First-principles data

At the LDA level, (Zn, Ti)-codoped w-AlN with Zn on 16.7% and Ti on 16.7% of cation sites ((0001) film at 0% biaxial strain, one quasi-random Al32Zn8Ti8N48 cell) (remark: the same calculation in r2SCAN+rVV10 missed its lab check) shows an εxx^∞ (x ⊥ c) of 5.74 and an extraordinary component of the high-frequency dielectric tensor, E ∥ c of 6.12.

According to LDA, wurtzite Al0.75Sc0.25N co-doped with Mg on 2.08% of cation sites and O on 2.08% of anion sites (stress-free, one quasi-random Al35Sc12MgN47O cell) (remark: the same calculation in r2SCAN+rVV10 missed its lab check) has an εxx^∞ (x ⊥ c) of 5.12 and an extraordinary component of the high-frequency dielectric tensor, E ∥ c of 5.36.

At the LDA level, wurtzite Zn0.67Mg0.33O with uncompensated vacancies on 4.17% of the O sites (stress-free, one quasi-random Zn32Mg16O46 cell) (remark: the same calculation in r2SCAN+rVV10 missed its lab check) shows an εxx^∞ (x ⊥ c) of 4.17 and an extraordinary component of the high-frequency dielectric tensor, E ∥ c of 4.29.

According to LDA, B-doped wurtzite AlN with B on 4.17% of cation sites ((0001) film at +3% biaxial strain, one quasi-random Al46B2N48 cell) (remark: the same calculation in r2SCAN+rVV10 missed its lab check) has an εxx^∞ (x ⊥ c) of 4.59 and an extraordinary component of the high-frequency dielectric tensor, E ∥ c of 4.75.

According to LDA, wurtzite ZnO alloyed with Mg at 25% of cation sites, where Mg-containing and Mg-free basal cation planes alternate (stress-free, Zn36Mg12O48 cell) (remark: the same calculation in r2SCAN+rVV10 missed its lab check) has an εxx^∞ (x ⊥ c) of 4.24 and an extraordinary component of the high-frequency dielectric tensor, E ∥ c of 4.27.

At the r2SCAN+rVV10 level, wurtzite AlN with Mg on 25% of the cation sites and Zr on 25% of the cation sites, with the dopants filling whole columns along c (stress-free, Al24Mg12Zr12N48 cell) (remark: this method missed its lab check) shows an εxx^∞ (x ⊥ c) of 5.14 and an extraordinary component of the high-frequency dielectric tensor, E ∥ c of 5.42.

According to r2SCAN+rVV10, wurtzite AlN with Sc on 25% of the cation sites (stress-free, one quasi-random Al36Sc12N48 cell) (remark: this method missed its lab check) has an εxx^∞ (x ⊥ c) of 4.79 and an extraordinary component of the high-frequency dielectric tensor, E ∥ c of 5.01.

According to r2SCAN+rVV10, (Ca, Ti)-codoped w-AlN with Ca on 8.33% and Ti on 8.33% of cation sites (stress-free, one quasi-random Al40Ca4Ti4N48 cell) (remark: this method missed its lab check) has an εxx^∞ (x ⊥ c) of 4.72 and an extraordinary component of the high-frequency dielectric tensor, E ∥ c of 4.99.

At the PBEsol level, Gd-doped wurtzite Ga0.75Sc0.25N with Gd on 8.33% of cation sites (stress-free, one quasi-random Ga32Sc12Gd4N48 cell) (remark: the same calculation in r2SCAN+rVV10 missed its lab check) shows an εxx^∞ (x ⊥ c) of 6.41 and an extraordinary component of the high-frequency dielectric tensor, E ∥ c of 6.58.

According to PBEsol, (Li, Ga)-codoped w-ZnO with Li on 8.33% and Ga on 8.33% of cation sites (stress-free, one quasi-random Zn40Li4Ga4O48 cell) (remark: the same calculation in r2SCAN+rVV10 missed its lab check) has an εxx^∞ (x ⊥ c) of 4.97 and an extraordinary component of the high-frequency dielectric tensor, E ∥ c of 5.00.

At the PBEsol level, B-doped wurtzite Al0.67Sc0.33N with B on 8.33% of cation sites ((0001) film at -2% biaxial strain, one quasi-random Al28Sc16B4N48 cell) (remark: the same calculation in r2SCAN+rVV10 missed its lab check) shows an εxx^∞ (x ⊥ c) of 5.57 and an extraordinary component of the high-frequency dielectric tensor, E ∥ c of 5.83.

According to r2SCAN+rVV10, Sr-doped wurtzite ZnO with Sr on 8.33% of cation sites (stress-free, one quasi-random Zn44Sr4O48 cell) (remark: this method missed its lab check) has an εxx^∞ (x ⊥ c) of 4.26 and an extraordinary component of the high-frequency dielectric tensor, E ∥ c of 4.31.

According to r2SCAN, Be-doped wurtzite ZnO with Be on 25% of cation sites (stress-free, one quasi-random Zn36Be12O48 cell) (remark: the same calculation in r2SCAN+rVV10 missed its lab check) has an εxx^∞ (x ⊥ c) of 3.85 and an extraordinary component of the high-frequency dielectric tensor, E ∥ c of 3.93.

According to LDA, La-doped wurtzite Al0.67Sc0.33N with La on 16.7% of cation sites ((0001) film at 0% biaxial strain, one quasi-random Al24Sc16La8N48 cell) (remark: the same calculation in r2SCAN+rVV10 missed its lab check) has an εxx^∞ (x ⊥ c) of 6.41 and an extraordinary component of the high-frequency dielectric tensor, E ∥ c of 6.57.

At the r2SCAN+rVV10 level, wurtzite AlN with Sc on 41.7% of the cation sites ((0001) film at 0% biaxial strain, one quasi-random Al28Sc20N48 cell) (remark: this method missed its lab check) shows an εxx^∞ (x ⊥ c) of 5.14 and an extraordinary component of the high-frequency dielectric tensor, E ∥ c of 5.41.

At the HSE06 level, wurtzite GaN with Zn on 8.33% of the cation sites and Hf on 8.33% of the cation sites (stress-free, one quasi-random Ga40Zn4Hf4N48 cell) (remark: the same calculation in r2SCAN+rVV10 missed its lab check) shows an εxx^∞ (x ⊥ c) of 5.29 and an extraordinary component of the high-frequency dielectric tensor, E ∥ c of 5.48.